DFT results

| compound | symmetry | theory | bulk modulus K [GPa] |
|---|---|---|---|
| CaY2C6 | I4/mmm | r2SCAN | 98 |
| kukharenkoite-(La) (Ba2La(CO3)3F) | - | r2SCAN | 71 |
| AlTaO4 | I41md | LDA | 243 |
| Pt2Hf7N6 | P63/mmc | r2SCAN | 240 |
| Cd6Zn(SH)S6Cl | Cm | r2SCAN+rVV10 | 46 |
| NaZr2TaC2O2 | R-3m | r2SCAN | 168 |
| Th4TiN5 | Immm | r2SCAN | 189 |
| ZnPd(BO3)2 | R-3 | r2SCAN+rVV10 | 182 |
| NiPb2Bi2 | P4bm | r2SCAN | 48 |
| Rh4Sb3Te5 | R3 | r2SCAN | 109 |
| Mg2AlNbO6 | R3 | LDA | 181 |
| KPaAs2 | R-3m | r2SCAN+rVV10 | 45 |
| TaNb5HgBi | Cmcm | r2SCAN | 117 |
| Sr8Al12SnO24 | Pm-3m | r2SCAN | 87 |
| SrLa2O4 | R-3m | r2SCAN+rVV10 | 112 |
| PbY3Bi4Te12 | R3m | r2SCAN+rVV10 | 32 |
| Y3Bi13O24 | R3 | r2SCAN | 53 |
| K4Ba4Bi4HfSn3O24 | I4mm | r2SCAN | 137 |
| K2Ti(OH)6 | R-3 | r2SCAN+rVV10 | 46 |
| Ca4Ir6O19 | I23 | r2SCAN | 92 |
| ordered Ge0.4Si0.6 | P41212 | r2SCAN+rVV10 | 86 |
| KLaCo3Ge3 | P4/nmm | r2SCAN+rVV10 | 23 |
| spinel ZnIn2O4 | Fd-3m | r2SCAN | 157 |
| La2AlVO6 | C2/m | r2SCAN+U | 190 |
| Ba2LaFe3O8 | P4/mmm | r2SCAN | 138 |
| CaPbCdF6 | P-3m1 | r2SCAN+rVV10 | 91 |
| Cs2Ca2(SO4)3 | P213 | r2SCAN | 37 |
| K3LiMgAlSbAs2 | Ibam | r2SCAN+rVV10 | 29 |
| NiAs-type CoSb | P63/mmc | r2SCAN | 112 |
| MgPdTeO6 | P312 | r2SCAN | 132 |
| NaO2 | Pnnm | r2SCAN | 36 |
| Cu2SiS3 | Cmc21 | r2SCAN+rVV10 | 92 |